Formula, Symmetry, Functional, Result
BiInAu, C2/m, r2SCAN+rVV10, interband ε2 (0.5 eV) 97; interband ε2 (0.75 eV) 74; interband ε2 (1 eV) 51; interband ε2 (1.25 eV) 38; interband ε2 (1.5 eV) 39; interband ε2 (2 eV) 22
GaPtTb, Pnma, r²SCAN, interband ε2 (0.5 eV) 69; interband ε2 (0.75 eV) 60; interband ε2 (1 eV) 42; interband ε2 (1.25 eV) 26; interband ε2 (1.5 eV) 16; interband ε2 (2 eV) 13
GaRu4V3, Pmmm, r²SCAN, interband ε2 (3 eV) 32; interband ε2 (5 eV) 12
Ag2Mg3La, C2/m, r²SCAN, interband ε2 (3 eV) 7.0; interband ε2 (5 eV) 3.2
BiPdSb, Pmn21, r2SCAN+rVV10, interband ε2 (3 eV) 13; interband ε2 (5 eV) 4.6
PdPt2As, Cmcm, r²SCAN, interband ε2 (0.5 eV) 21; interband ε2 (0.75 eV) 32; interband ε2 (1 eV) 34; interband ε2 (1.25 eV) 32; interband ε2 (1.5 eV) 28; interband ε2 (2 eV) 22
Sn2Pt3Sr, P6/mmm, r²SCAN, interband ε2 (0.5 eV) 35; interband ε2 (0.75 eV) 39; interband ε2 (1 eV) 25; interband ε2 (1.25 eV) 25; interband ε2 (1.5 eV) 15; interband ε2 (2 eV) 12
CuPdRh2Sc4, R-3m, r²SCAN, interband ε2 (0.5 eV) 102; interband ε2 (0.75 eV) 39; interband ε2 (1 eV) 22; interband ε2 (1.25 eV) 12; interband ε2 (1.5 eV) 9.1; interband ε2 (2 eV) 9.6